First-principles data

Task: estimate the GGA-PBEsol result for wurtzite GaN co-doped with Ca (4.17% of cation sites) and Zr (4.17% of cation sites) (stress-free, Ga44Ca2Zr2N48 SQS supercell, one configuration) (remark: the same calculation in r2SCAN+rVV10 missed its lab check).
Answer: in-plane optical dielectric constant (perpendicular to c) 6.03 and ε_∞,∥ 6.24

Task: estimate the DFT-LDA result for wurtzite AlN with Mg on 8.33% of the cation sites and Hf on 8.33% of the cation sites ((0001) film at +2% biaxial strain, one quasi-random Al40Mg4Hf4N48 cell) (remark: the same calculation in r2SCAN+rVV10 missed its lab check).
Answer: in-plane optical dielectric constant (perpendicular to c) 4.85 and ε_∞,∥ 5.14

Task: estimate the DFT-LDA result for wurtzite AlN doped with 16.7% Y on the cation sites ((0001) film, 0% biaxial strain, one Al40Y8N48 SQS) (remark: the same calculation in r2SCAN+rVV10 missed its lab check).
Answer: in-plane optical dielectric constant (perpendicular to c) 5.07 and ε_∞,∥ 5.22

Q: What does r2SCAN+rVV10 give for wurtzite Al0.75Sc0.25N with Hf on 8.33% of the cation sites and C on 8.33% of the anion sites (stress-free, Al32Sc12Hf4C4N44 SQS supercell, one configuration) (remark: this method missed its lab check)?
A: The in-plane optical dielectric constant (perpendicular to c) is 5.29 and the ε_∞,∥ is 5.75.

Q: What does DFT-LDA give for wurtzite Al0.67Sc0.33N with Si on 8.33% of the cation sites and C on 8.33% of the anion sites (stress-free, Al28Sc16Si4C4N44 SQS supercell, one configuration) (remark: the same calculation in r2SCAN+rVV10 missed its lab check)?
A: The in-plane optical dielectric constant (perpendicular to c) is 5.68 and the ε_∞,∥ is 6.07.

Task: estimate the r2SCAN+rVV10 result for wurtzite AlN with Si on 6.25% of the cation sites and compensating vacancies on 2.08% of the cation sites ((0001) film at +1% biaxial strain, one quasi-random Al44Si3N48 cell) (remark: this method missed its lab check).
Answer: in-plane optical dielectric constant (perpendicular to c) 4.23 and ε_∞,∥ 4.39

Q: What does HSE give for wurtzite GaN with Mg on 2.08% of the cation sites and O on 2.08% of the anion sites (stress-free, Ga47MgN47O SQS supercell, one configuration) (remark: the same calculation in r2SCAN+rVV10 missed its lab check)?
A: The in-plane optical dielectric constant (perpendicular to c) is 5.04 and the ε_∞,∥ is 5.17.

Q: What does r2SCAN+rVV10 give for wurtzite ZnO with Cd on 25% of the cation sites ((0001) film at +1% biaxial strain, one quasi-random Zn36Cd12O48 cell) (remark: this method missed its lab check)?
A: The in-plane optical dielectric constant (perpendicular to c) is 5.06 and the ε_∞,∥ is 5.00.

Task: estimate the r2SCAN+rVV10 result for wurtzite AlN with O on 6.25% of the anion sites and compensating vacancies on 2.08% of the cation sites ((0001) film at +2% biaxial strain, Al47N45O3 cell) (remark: this method missed its lab check).
Answer: in-plane optical dielectric constant (perpendicular to c) 4.14 and ε_∞,∥ 4.28

Task: estimate the GGA-PBEsol result for wurtzite ZnO doped with 8.33% Be on the cation sites ((0001) film, +1% biaxial strain, one Zn44Be4O48 SQS) (remark: the same calculation in r2SCAN+rVV10 missed its lab check).
Answer: in-plane optical dielectric constant (perpendicular to c) 4.86 and ε_∞,∥ 4.90

Task: estimate the DFT-LDA result for wurtzite AlN with Sc on 25% of the cation sites, with the dopants confined to every second basal plane (stress-free, Al36Sc12N48 cell) (remark: the same calculation in r2SCAN+rVV10 missed its lab check).
Answer: in-plane optical dielectric constant (perpendicular to c) 5.20 and ε_∞,∥ 5.33

Q: What does GGA-PBEsol give for wurtzite Al0.75Sc0.25N doped with 8.33% Ga on the cation sites ((0001) film, -2% biaxial strain, one Al32Sc12Ga4N48 SQS) (remark: the same calculation in r2SCAN+rVV10 missed its lab check)?
A: The in-plane optical dielectric constant (perpendicular to c) is 5.28 and the ε_∞,∥ is 5.52.